BaPt2Cd4 in P4_2/mnm, Li_{Cd} defect, 1 in every 16 substituted
functional: DFT-HSE06
electronic density of states near the Fermi level (within about 0.4 eV): 0.323 states/eV per atom

Zr3RuRh2 in P-3m1, Hf substituting for Zr (next to 5 Rh and 3 Ru), 1 in 18
functional: DFT-r2SCAN
electronic density of states near the Fermi level (within about 0.4 eV): 0.838 states/eV per atom

Ti6MoCo5 in Cmmm
functional: DFT-HSE06
electronic density of states near the Fermi level (within about 0.4 eV): 0.692 states/eV per atom

ErMn2Si2 in I4/mmm, Hf_{Er} defect, 1 in every 5 substituted
functional: DFT-HSE06
remark: doubtful: the cells may be in different spin or electronic states, so their differences needn't come from the stated change
electronic density of states near the Fermi level (within about 0.4 eV): 0.402 states/eV per atom
spin polarization ratio near the Fermi energy: -16.78 %
net spin magnetisation per cell: 36.09 μB
maximum site-projected spin moment: 2.914 μB

TaSiC2 in R3m, neutral V_{C} defect (site 3 of 8), 48-site supercell
functional: DFT-HSE06
electronic density of states near the Fermi level (within about 0.4 eV): 0.220 states/eV per atom

Ru2PtNiAl4 in P4mm, Pd_{Ru} defect (14-fold site), 1 in every 8 substituted
functional: DFT-HSE06
remark: doubtful
electronic density of states near the Fermi level (within about 0.4 eV): 0.246 states/eV per atom

Zr2TiAl3 in P6_3/mmc
functional: BEEF-vdW
electronic density of states near the Fermi level (within about 0.4 eV): 0.958 states/eV per atom

Pt2AgSe4 in I4_1/amd, Ir_{Pt} defect, 1 in every 8 substituted
functional: DFT-HSE06
electronic density of states near the Fermi level (within about 0.4 eV): 0.371 states/eV per atom

Pd7Al in Fm-3m, neutral Pd_{Al} defect, 32-site supercell
functional: mBEEF
electronic density of states near the Fermi level (within about 0.4 eV): 1.227 states/eV per atom

Ba2AgZn3Sb4 in P-4m2, Sn substituting for Sb (site 1 of 3), 12.5% Sn
functional: HSE12s
remark: doubtful
electronic density of states near the Fermi level (within about 0.4 eV): 0.210 states/eV per atom

AlTaSeS3 in C2/m
functional: r²SCAN+D3(BJ)
electronic density of states near the Fermi level (within about 0.4 eV): 0.127 states/eV per atom

CrCo7 in Fm-3m
functional: DFT-PBEsol
remark: doubtful
electronic density of states near the Fermi level (within about 0.4 eV): 1.317 states/eV per atom
spin polarization ratio near the Fermi energy: -37.61 %
maximum site-projected spin moment: 1.605 μB

Ag6InSb in P4/mmm, Li_{Ag} defect (next to 8 Ag, 2 In and 2 Sb), 1 in every 24 substituted
functional: DFT-HSE06
electronic density of states near the Fermi level (within about 0.4 eV): 0.232 states/eV per atom

B20 PtAl in P213
functional: DFT (LDA)
electronic density of states near the Fermi level (within about 0.4 eV): 0.201 states/eV per atom

Ba2Mg6Ga3 in P31m
functional: DFT-r2SCAN
electronic density of states near the Fermi level (within about 0.4 eV): 0.630 states/eV per atom

Ge6Si5C in Pm, neutral Si-on-Ge antisite (site 5 of 6), 72-atom cell
functional: GFN1-xTB (tight binding)
electronic density of states near the Fermi level (within about 0.4 eV): 0.112 states/eV per atom

Cu3AsS2Se2 in C2, Sn_{As} defect, 1 in every 4 substituted
functional: DFT-r2SCAN
electronic density of states near the Fermi level (within about 0.4 eV): 0.344 states/eV per atom

W7Mo5 in Cmmm, Re_{W} defect (site 2 of 3), 1 in every 14 substituted
functional: DFT-PBEsol
electronic density of states near the Fermi level (within about 0.4 eV): 0.595 states/eV per atom

martensitic NbCo2Sn, neutral V_{Nb} defect (14-fold site), 32-site supercell
functional: DFT-r2SCAN
remark: doubtful
electronic density of states near the Fermi level (within about 0.4 eV): 0.220 states/eV per atom
spin polarization ratio near the Fermi energy: 84.98 %
net spin magnetisation per cell: 19 μB
maximum site-projected spin moment: 1.340 μB

Nb12InSb3 in Pmmm, neutral In_{Nb} defect (site 5 of 5), 32-site supercell
functional: DFT-r2SCAN
remark: doubtful: the average over energy may be far from the value at the Fermi level itself, and can even change the other way
electronic density of states near the Fermi level (within about 0.4 eV): 0.705 states/eV per atom

Sr2Ag3ZnAl4 in C222
functional: DFT-r2SCAN
electronic density of states near the Fermi level (within about 0.4 eV): 0.434 states/eV per atom

MnRu2As in P4/mmm
functional: BEEF-vdW
electronic density of states near the Fermi level (within about 0.4 eV): 0.609 states/eV per atom
spin polarization ratio near the Fermi energy: 55.04 %
maximum site-projected spin moment: 3.294 μB

CaLaAuGe in F-43m, neutral B interstitial, 32-atom cell
functional: DFT-PBEsol
electronic density of states near the Fermi level (within about 0.4 eV): 0.411 states/eV per atom

ordered ScPt2Si0.5Ge0.5 in Amm2
functional: rSCAN
electronic density of states near the Fermi level (within about 0.4 eV): 0.285 states/eV per atom

GeSiCSn in Cm, Al_{Ge} defect (site 1 of 3), 1 in every 6 substituted
functional: DFT-PBEsol
electronic density of states near the Fermi level (within about 0.4 eV): 0.148 states/eV per atom

Ti2TaAg3Al6 in I4mm
functional: DFT-r2SCAN
electronic density of states near the Fermi level (within about 0.4 eV): 0.582 states/eV per atom

Zr3Mo3N4 in R32, vanadium substitutional on Zr, 1 in every 12 substituted
functional: DFT-HSE06
electronic density of states near the Fermi level (within about 0.4 eV): 0.382 states/eV per atom

BaCa2LaCu in P4/mmm, neutral La interstitial, 30-atom cell
functional: DFT-PBEsol
electronic density of states near the Fermi level (within about 0.4 eV): 1.278 states/eV per atom

YRh3Cu2 in P6/mmm, Hf_{Y} defect, 1 in every 6 substituted
functional: DFT-PBEsol
electronic density of states near the Fermi level (within about 0.4 eV): 0.930 states/eV per atom

Ba4SrIn6 in P-6m2
functional: DFT-PBEsol
electronic density of states near the Fermi level (within about 0.4 eV): 0.700 states/eV per atom

RuIn2 in P4/mmm, neutral V_{Ru} defect, 24-site supercell
functional: DFT-PBEsol
electronic density of states near the Fermi level (within about 0.4 eV): 0.493 states/eV per atom

Al8Ge in I4/mmm, neutral Ge_{Al} defect (next to 11 Al and 1 Ge), 27-site supercell
functional: MS2
remark: doubtful
electronic density of states near the Fermi level (within about 0.4 eV): 0.428 states/eV per atom